First-principles data

Compound; System; Theory; Remark; Formation energy relative to 0.5 perovskite SrTiO₃ + 0.5 perovskite LaAlO₃ [meV per formula unit]
perovskite SrTiO3 with 4 La for Sr and 4 Al for Ti in 8 formula units; one quasi-random cell, stress-free; DFT-LDA; not checked against measurements; 47.5